Formula  Symmetry  Case  Functional  Cleavage energy E_cl [J/m^2]
Sn3V2O8  C2  sheet, 3 layers  rev-vdW-DF2  0.34